{"compound": "O vacancy near the interface of nitrided SiO2 on 4H-SiC(11-20)", "system": "a-SiO₂ side, 0.6 Å from interface 1, site with 2 Si nearest neighbors", "method": "TASK", "remark": "one site in one model; one charge is only metastable; the defect moves or rebonds away from this site; the same calculation in HSE06 missed its lab check", "thermodynamic transition level ε(0/-2) relative to the 4H-SiC valence band maximum [eV]": 3.83}
{"compound": "extra carbon atom in an interstitial position near the Al₂O₃/SiC(0001) boundary (4H polytype)", "system": "0.7 Å into the amorphous Al2O3 from interface 1, the Si face, (0001), of 4H-SiC against Al2O3, bonded to 1 C + 3 Si at charge +2, bonded to 4 Si at charge -2", "method": "hybrid DFT (HSE06)", "remark": "one site in one model; includes a wider rearrangement of the stack; the defect moves or rebonds away from this site; not converged with the cell's size; its depth differs with its charge; this method missed its lab check", "thermodynamic transition level ε(+2/-2) relative to the 4H-SiC valence band maximum [eV]": 1.76, "depth of the +2/-2 charge transition level below the conduction band edge of 4H-SiC [eV]": 1.37, "(+2/-2) charge transition level above the VBM of amorphous Al₂O₃ [eV]": 3.35, "EC − Et (+2/-2, a-Al₂O₃) [eV]": 2.09}